Calculated properties

Within r2SCAN with spin–orbit coupling, NbAs2 (niobium arsenide) (space group C2/m, #12) (remark: The undoped crystal's own electrons and holes change the coefficient by 10 μV/K or more up to 10²⁰ per cm³ at 300 K, up to 10²¹ at 600 K and up to 10²¹ at 900 K, and the second set's often at heavier doping and lower temperature too. Those values, of which some even have their sign reversed, hang on the overlap, and on giving electrons and holes the same relaxation time. r2SCAN can close a real gap. HSE06 gives these bands no gap) is found to have an intrinsic carrier concentration at 300 K of 9.9e+19 cm⁻³, an intrinsic carrier concentration at 600 K of 1.6e+20 cm⁻³ and an intrinsic carrier concentration at 900 K of 2.5e+20 cm⁻³. Within HSE06, Mn2PtSe6 (space group C2/m) is found to have a high-frequency dielectric constant ε_∞ of 17.9, a RI of 4.23, a Δn of 1.876, a sub-bandgap reflectance of 0.381 and an optical polarizability of 40.2 Å³ per formula unit.